{"formula": "Ge₂BiNbO₆", "sg": "R3, no. 146", "xc": "rVV10", "ΔEf [eV per atom]": -1.75}
{"formula": "CdZn₂S₃", "sg": "I4̄m2, no. 119", "case": "under biaxial strain of +2.25% in the (001) plane, other dimensions fixed", "xc": "PBE0", "calculated energy band gap [eV]": 3.29}
{"formula": "PdCl3F", "sg": "Cm", "xc": "DFT (PBEsol)", "ΔEf [eV per atom]": -0.54}
{"formula": "MgHgCdS₃", "sg": "Imm2, no. 44", "xc": "r2SCAN meta-GGA", "lowest optical phonon frequency at Γ (imaginary shown as negative) [cm^-1]": 32.25, "relative permittivity εr (electronic contribution, averaged over directions)": 5.617, "direction-averaged n(0)": 2.370}